crystal  symmetry  case  method  remark  highest optical phonon frequency at Γ [1/cm]
MgCdZnS3  R3m  -2% uniaxial strain along [11-20]  DFT-PBEsol  without LO-TO splitting  364